Calculated properties

polar orthorhombic Pca2₁ Hf0.5Zr0.5O2 with an O vacancy at the 180° domain wall on (100) (cations ordered in alternating (001) layers, wall conserving the tetragonal pattern and polar-layer registry, q = 0 defect on a 3-coordinate O site, (0.25, 0.75, 0.25) in the paraelectric parent cell, one per 51 Å² of wall, switching path with O inside its cation tetrahedron throughout) was studied in HSE06 on r2SCAN+rVV10 geometries (remark: not checked against measurements; depends on the cell's width), where its activation energy for motion of an equal area of pristine domain wall equals 0.297 eV.